DFT results

ordered MgTe0.8S0.2 (space group I-4m2, No. 119) / HSEsol / εs: 7.3
MgCd4S5 (space group I-4) / DFT-HSE06 / calculated minimum vertical gap between the valence and conduction bands: 2.54 eV / density: 4.23 g cm⁻³ / decomposition energy (negative if stable): 7 meV per atom
HfTiPd6 (space group P63/mmc) / DFT-r2SCAN / magnetic moment per atom: 0.00 Bohr magnetons per atom
BiNdTe (space group P4/nmm, No. 129) / DFT-r2SCAN / mean atomic volume: 31.8 Å3/atom
V2PdO6 (space group P-1, No. 2) / r2SCAN+U / density: 4.91 g cm⁻³ / decomposition energy (negative if stable): 19 meV per atom
Nb3C(100) (space group Pmmn, No. 59) / DFT-r2SCAN / WF: 4.36 eV
chalcopyrite BeSiP2 / a thermal average over PBEsol's bands (fitted to HSE06's) / m*_cond (electrons): 0.35 m_e
Li4Pd3Cu2 (space group P-1), pair: Cu Pd / PET-MAD, in a cluster expansion on structures that the potential relaxed and DFT didn't / order–disorder Tc (MLIP cluster expansion): 640 K / onset temperature of the fully disordered phase (ML-potential cluster expansion): 1960 K / anti-site defect concentration at T = 1000 K (MLIP-trained CE): 52 % / chemical ordering energy from a cluster expansion fitted to a machine-learning potential: 35 meV per atom
TlCa4O5 (space group I4/m) / r2SCAN+rVV10 / optical transmission window width above the lowest-energy plasmon: 0.67 eV / hyperbolic window width ΔE: 1.28 eV / CIELAB chroma: 12 / CIELAB L*: 46 / red–green coordinate a*: -2 / b* (yellowness/blueness): -12
monoclinic lithium stannate (space group C2/c, No. 15) / DFT-r2SCAN / density: 5.03 g cm⁻³ / decomposition energy (negative if stable): -45 meV per atom / cohesive energy: 4.55 eV per atom [lab value: density 4.98 g/cm³ (β, single crystal, X-ray density, X-ray diffraction)]
CuYS2 (space group Pnma, No. 62) / DFT-r2SCAN / density: 4.34 g cm⁻³ / decomposition energy (negative if stable): -8 meV per atom / cohesive energy: 5.08 eV per atom
Ni2AlGe3 (space group P-4m2), spin-orbit: if heavy / phonons alone in r2SCAN, at 300 K / intrinsic (phonon-limited) resistivity ρ at room temperature: 11.59 μΩ cm / electron λ_mfp(300 K): 12.2 nm